## α-quartz SiO2(0001) with 9.7 F per nm²
PBEsol ΔSCF on r2SCAN+rVV10 geometries results
remark: its lab check passed, but had no case like this
Si 2p3/2 core-level binding energy of an interior atom about 5 Å below the surface (relative to vacuum, calibrated against one experimental peak): 109.40 eV
O 1s core-level binding energy of an interior atom about 5 Å below the surface (relative to vacuum, calibrated against one experimental peak): 538.93 eV

## β-Si3N4(10-10) (4.5 NH2/nm², 4.5 NH/nm²), Si atom (in C3H9Si; bonded to 3 C, and to N of the surface) of the adsorbed product of the step N-H* + SiMe3(NMe2) → N-SiMe3* + HNMe2, θ = 0.76 nm⁻²
HSE06 ΔSCF on r2SCAN+rVV10 geometries results
remark: its lab check passed, but had no case like this; the product may have lower forms
Si 2p3/2 binding energy (referenced to the vacuum level of the adsorbate-free surface, calibrated to one measured line): 105.08 eV
Si 2p3/2 core-level shift with respect to the substrate line: -0.51 eV

## bare Pnma-NiSi(010) (shortest cell edge along b), surface Si atom (bonded to H, 4 Ni and Si; 0.2 Å above the adsorbate-free surface's top heavy atom) beside reacted PH3 (split into PH2 (on Si) and H (on Si)), θ = 0.89 nm⁻²
r2SCAN ΔSCF on r2SCAN+rVV10 geometries results
remark: its lab check passed, but had no case like this; the thin slab distorts; the surface is metastable, as it has a lower form; other products may be lower
Si 2p3/2 core-electron binding energy (CEBE) from E_F on a scale anchored to one measured line: 99.19 eV
Si 2p3/2 core-level shift with respect to the substrate line: -0.38 eV
Si 2p3/2 BE shift from the substrate line (initial-state part only): -0.49 eV
final-state (screening) contribution to the Si 2p3/2 binding energy shift from the substrate line: 0.11 eV

## bare CoSi2(111) slab whose topmost trilayer is Si–Co–Si, surface Si atom (bonded to 3 Co and 3 Si, and to Cl of the adsorbate; 0.1 Å below the adsorbate-free surface's top heavy atom) beside adsorbed atomic Cl, θ = 0.91 nm⁻²
RPBE ΔSCF on r2SCAN+rVV10 geometries results
remark: its lab check passed, but had no case like this
Si 2p3/2 core-electron binding energy (CEBE) from E_F on a scale anchored to one measured line: 99.57 eV
Si 2p3/2 core-level shift with respect to the substrate line: 0.08 eV

## bare Si0.5Ge0.5(100), with buckled dimers (p(2×2)), surface Si atom (bonded to Si and 2 Ge, and to C of the adsorbate; 0.5 Å below the adsorbate-free surface's top heavy atom) beside reacted AlMe3 (split into C2H6Al (on Ge and Si) and CH3 (on Si)), coverage 0.82 per nm²
r2SCAN ΔSCF on r2SCAN+rVV10 geometries results
remark: its lab check passed, but had no case like this; one random arrangement of the alloy; other products may be lower
Si 2p3/2 binding energy (referenced to the vacuum level of the adsorbate-free surface, calibrated to one measured line): 104.74 eV
Si 2p3/2 core-level shift with respect to the substrate line: 0.53 eV
Si 2p3/2 BE shift from the substrate line (initial-state part only): 0.44 eV
final-state (screening) contribution to the Si 2p3/2 binding energy shift from the substrate line: 0.09 eV

## clean C54 TiSi2(001) surface, surface Si atom (bonded to 2 Si and 4 Ti, and to Sn of the adsorbate; 0.1 Å below the adsorbate-free surface's top heavy atom) beside reacted Sn(NMe2)4 (split into C2H6NSn (on Si and Ti), 2 × C2H6N (on Ti) and C2H6N (on Si)), θ = 0.64 nm⁻²
RPBE ΔSCF on r2SCAN+rVV10 geometries results
remark: its lab check passed, but had no case like this; the thin slab distorts; the surface is metastable, as it has a lower form; other products may be lower
Si 2p3/2 core-electron binding energy (CEBE) from E_F on a scale anchored to one measured line: 99.13 eV
Si 2p3/2 core-level shift with respect to the substrate line: 0.05 eV

## clean Si(100)-p(2×2) with buckled dimers, surface Si atom (bonded to 3 Si, and to N of the adsorbate; 0.2 Å below the adsorbate-free surface's top heavy atom) beside intact adsorbed Sn(NMe2)4, θ = 0.85 nm⁻²
HSE06 ΔSCF on r2SCAN+rVV10 geometries results
remark: its lab check passed, but had no case like this; at best metastable, as a reacted form is lower
Si 2p3/2 binding energy (referenced to the vacuum level of the adsorbate-free surface, calibrated to one measured line): 105.08 eV
Si 2p3/2 core-level shift with respect to the substrate line: 0.79 eV

## amorphous HfO2 with 6.7 F atoms/nm², Si atom (bonded to N and 3 C) of intact adsorbed SiMe3(NMe2), θ = 0.84 nm⁻²
PBEsol ΔSCF on r2SCAN+rVV10 geometries results
remark: its lab check passed, but had no case like this; one small patch, and a learned potential made the glass; the surface is metastable, as it has a lower form
Si 2p3/2 binding energy (referenced to the vacuum level of the adsorbate-free surface, calibrated to one measured line): 106.49 eV

## bare α-Al2O3(0001), Si atom (in H5Si2; bonded to 3 H and Si) of reacted Si2H6 (split into H5Si2 (on O) and H (on Al)), coverage 0.73 per nm²
r2SCAN ΔSCF on r2SCAN+rVV10 geometries results
remark: its lab check passed, but had no case like this; other products may be lower
Si 2p3/2 binding energy (referenced to the vacuum level of the adsorbate-free surface, calibrated to one measured line): 106.23 eV